DFT results

Task: estimate the r²SCAN result for Rb2NiFeSe4 (Fddd).
Answer: Curie temperature 387 K, mean-field critical temperature 755 K, Curie–Weiss temperature 755 K, magnon band width 363 meV, spin wave stiffness D 732 meV Å² and exchange stiffness coefficient 2.6 pJ/m

Q: What does r²SCAN give for K2NaIrO4 (I-4)?
A: The m_h* (ab plane) is 10 m_e and the c-axis hole effective mass is 9.8 m_e.

Q: What does r2SCAN+U+rVV10 shifted to the HSE06 gap give for Cs2RbTiBr6 (Pmmn)?
A: The refractive index along the a axis at 589 nm is 1.80, the b-axis refractive index at 589 nm is 1.77 and the refractive index along the c axis at 589 nm is 1.78.

Task: estimate the r²SCAN result for PuPdGa (P63/mmc).
Answer: formation energy per atom -0.70 eV/atom

Q: What does r²SCAN give for NbFePt14 (P4/mmm)?
A: The mean net atomic charge of Nb from Bader analysis is 1.76 e, the mean net atomic charge of Fe from Bader analysis is 1.07 e and the mean net atomic charge of Pt from Bader analysis is -0.20 e.

Q: What does r2SCAN+rVV10 shifted to the HSE06 gap give for ZrS2 (P63mc)?
A: The RI (long-wavelength limit) is 2.81, the ε_∞ is 7.89, the real part of the complex refractive index at 589 nm is 3.22, the birefringence in the long-wavelength limit is 0.420, the refractive-index anisotropy at 589 nm is 0.641 and the lowest photon energy with direct absorption coefficient α_dir ≥ 1 μm⁻¹ is 2.54 eV.
Experiment gives ZrS2 (CdI2 type, P-3m1) an electronic permittivity of 9.23 (in the basal plane, 298 K, infrared reflectance). Experiment gives ZrS2 (P-3m1) a refractive index of 3.14 (at 589 nm, middle principal value).

Task: estimate the r²SCAN result for Sr3Ir4Al4 (I-43m).
Answer: density of electronic states at ε_F 0.48 per eV per atom

Q: What does r2SCAN+rVV10 give for CsLiPuS3 (P21/m)?
A: The magnetic moment is 0.67 μB/atom.

Task: estimate the r2SCAN + SOC result for C15H14O4 (P-1).
Answer: electronic band gap at the r2SCAN+SOC level 3.29 eV

Task: estimate the r²SCAN result for Heusler Co2TiGe.
Answer: mean net atomic charge of Co from Bader analysis -0.48 e, mean net atomic charge of Ti from Bader analysis 1.36 e and mean net atomic charge of Ge from Bader analysis -0.40 e

Task: estimate the r²SCAN result for LaAgInGa2 (I-4m2).
Answer: interband ε_2 at 0.5 eV 31, interband ε_2 at 0.75 eV 32, interband ε_2 at 1 eV 35, interband ε_2 at 1.25 eV 33, interband ε_2 at 1.5 eV 23 and interband ε_2 at 2 eV 23

Task: estimate the r²SCAN result for CuMoC2O4NH5 (P-1).
Answer: second-order elastic constant C45 -1.7 GPa, second-order elastic constant C46 -2.8 GPa and second-order elastic constant C56 0.3 GPa

Task: estimate the r²SCAN result for CsNaHg2F8 (P-1).
Answer: atomic volume 17.7 Å³/atom

Q: What does HSE06 give for AgSe2Br6 (P-1)?
A: The largest sphere-integrated Ag moment magnitude is 0.22 μ_B and the largest sphere-integrated Se moment magnitude is 0.11 μ_B.

Q: What does r²SCAN give for NaMg2TcN4 (Pmn21)?
A: The Tc–N nearest-neighbor distance is 1.79 Å, the Mg–N nearest-neighbor distance is 2.07 Å and the Na–N nearest-neighbor distance is 2.35 Å.

Q: What does r²SCAN give for SmN (Fm-3m)?
A: The B/G is 1.39, the longitudinal wave speed c_L is 6.05 km/s, the transverse elastic wave velocity v_t is 3.67 km/s, the mean acoustic wave velocity is 4.05 km/s, the Debye temperature is 477 K and the minimum lattice contribution to the thermal conductivity is 1.2 W/mK.